First-principles data

tetragonal LiCu₂PS₄ [I4̄2m] | HSE | calculated Eg^dir: 2.86 eV
TaAl2 [I41/amd] | r²SCAN | mean energy for a set of vacant lattice sites: 0.99 eV
AuAlTeS [Cc] | r²SCAN+rVV10 | crystal density: 6.34 g cm⁻³ | energy relative to the most stable decomposition products: 130 meV per atom | E_coh: 3.81 eV/atom
rhombohedral Bi₆SbO₁₂ [R3̄], (101̄0) surface plane | r²SCAN | surface energy γ: 0.3 J/m²
orthorhombic SrAuIn intermetallic [Pnma] | r²SCAN+rVV10 | magnetization M: 0.0 Bohr magnetons per atom
orthorhombic La₃Pd₂Cu₉ intermetallic [Immm] | r²SCAN | B0: 97 GPa
CaAg5In7 [Imm2] | r²SCAN | volume: 22 Å^3/atom
tetragonal ordered Mg₀.₅Cd₀.₅SiSb₂ [I4̄] | r²SCAN | shear modulus: 24 GPa | modulus of elasticity: 63 GPa
tetragonal lead tin tungsten telluride (Pb₄Sn₁₁WTe₁₆) [I4/mmm], (1 1 1) surface plane | r²SCAN+rVV10 | surface energy γ: 0.4 J/m²
cubic iron palladium nitride (Fe₃PdN) [Pm3̄m], (2 1 1) surface plane | r²SCAN | surface energy γ: 2.0 J/m²
trigonal Ca₂PF [P3m1] | r²SCAN | magnetization M: 0.0 Bohr magnetons per atom
orthorhombic S₈O [Pca2₁] | r²SCAN+rVV10 | ΔEf: -0.1 eV/atom